Simulation summary

Ti (P6/mmm) by GGA-PBE (remark: doubtful: it includes the strain energy of another functional's geometry) → structural energy difference ΔE relative to the hcp phase -5.40 meV/atom